First-principles data

Formula, Case, Method, Remark, Result
CO-precovered Ru(0001) (9.8 CO per nm²) with adsorbed COOH, supercell area of 1.02 nm², r2SCAN+rVV10//rev-vdW-DF2, the same calculation in rev-vdW-DF2 missed its lab check on clean surfaces, "energy of formation from H2O(g), CH4(g) and H2(g) 1.37 eV; shift in adsorption energy vs. the clean surface (positive if weaker) 0.27 eV"
SiF2CH3/Mo(110), -, r2SCAN+rVV10//rev-vdW-DF2, the same calculation in rev-vdW-DF2 missed its lab check, "formation energy relative to CH4(g), SiH4(g), HF(g) and H2(g) -3.91 eV"
CH2CH adsorbed on Si-terminated C49-TiSi2(021) (axes a < c < b), -, r2SCAN+rVV10//rev-vdW-DF2, the same calculation in rev-vdW-DF2 missed its lab check, "E_f (vs. CH4(g), H2(g)) 1.70 eV"
O adatom on W(110), -, rev-vdW-DF2, this method missed its lab check, "E_f (vs. H2O(g), H2(g)) -1.87 eV"
SiH3 adsorbed on Rh(111) precovered with 7.0 Cl per nm², 1.01 nm² cell, optB88-vdW//rev-vdW-DF2, the same calculation in rev-vdW-DF2 missed its lab check on clean surfaces; an adsorbed state may be short-lived, "E_f (vs. SiH4(g), H2(g)) -0.83 eV"
interstitially incorporated N2 molecule in amorphous-phase InGaZnO4, "relative to N2 gas with E_F at the conduction band minimum, for a void-adjacent site whose q = 0 configuration is N2 bound end-on to In at 2.54 Å, distal N not metal-bound", HSE06 (relaxed in HSE06), a learned potential made the glass; not checked against measurements; without dispersion; one site in one model, "defect formation energy, q = 0 1.60 eV"
c-C(CHCH2)CHCHCHCH on IrAl(110) with mixed Al/Ir termination, -, optB88-vdW//rev-vdW-DF2, the same calculation in rev-vdW-DF2 missed its lab check, "E_f (vs. CH4(g), H2(g)) 6.27 eV"
V_O near the a-HfO2/a-InGa3Zn2O8 interface, "5.0 Å from interface 2 in a-InGa3Zn2O8, coordinated by 2 Ga and 1 In, E_F at the a-InGa3Zn2O8 VBM, chemical potential referenced to O2 molecules", HISS, one site in one model; includes a wider rearrangement of the stack; not checked against measurements, formation energy (q = +1) 1.64 eV
O interstitial near the amorphous SiO2/amorphous InGaZnO4 interface, "0.4 Å into the amorphous InGaZnO4 from interface 2, bonded to 1 O + 1 Si at charge +1, bonded to 1 Si + 1 Zn at charge -2, Fermi level at the VBM of amorphous InGaZnO4, against O2 molecules", HSE06 hybrid DFT, one site in one model; not checked against measurements, formation energy (q = +1) 0.44 eV
Al(CH3)F on Al/Co-terminated CoAl(110), -, rev-vdW-DF2, this method missed its lab check, "formation energy (reference phases: Al(s), CH4(g), HF(g), H2(g)) -2.32 eV"
SiHOC(CF3)(CHC(CF3)(O)) on Cu(111), -, rev-vdW-DF2, this method missed its lab check, "formation energy, gas references H2O, CH4, SiH4, HF and H2 8.87 eV"
amorphous In-Ga-O (In:Ga = 2:1) containing one interstitial N2 molecule, "at a site next to a void, relaxing in charge state 0 to molecular N2 with one N not bonded to any metal and the other bonded to In at 2.35 Å, Fermi level at the CBM, relative to N2 gas", DD-PBE0, a learned potential made the glass; not checked against measurements; without dispersion; one site in one model, "defect formation energy, q = 0 1.45 eV"
F on O's site in amorphous In-Ga-Zn oxide (In:Ga:Zn = 2:3:1), "at an O site originally bonded to Ga at 1.87 Å, Ga at 1.93 Å, In at 2.18 Å, Fermi level at the conduction band minimum, against ½F2 and ½O2", HSE06 (relaxed in HSE06), a learned potential made the glass; not checked against measurements; one site in one model, "defect formation energy, q = +1 -0.81 eV; defect formation energy, q = -1 1.73 eV"
Cl at an interstitial site in amorphous Ga-Zn oxide (Ga:Zn = 1:1 at. ratio), "at a site hosting a chloride anion at q = -1, Cl coordinated to Zn (2.32 Å) and Ga (2.63 Å), E_F = E_C, ½Cl2 reference", HISS, a learned potential made the glass; not checked against measurements; one site in one model, "defect formation energy, q = -1 -1.87 eV"
atomic O on O-precovered Ir(111) (7.4 O/nm²), supercell area of 1.61 nm², optB88-vdW//rev-vdW-DF2, the same calculation in rev-vdW-DF2 missed its lab check on clean surfaces, "E_f (vs. H2O(g), H2(g)) 1.12 eV"
CH3CH(CH2)NC(CH2)NC(CH3)CH3 adsorbed on Ni/Si-terminated NiSi(111), -, RPBE//rev-vdW-DF2, the same calculation in rev-vdW-DF2 missed its lab check; the surface itself rearranges, "energy of formation from CH4(g), NH3(g) and H2(g) 9.31 eV"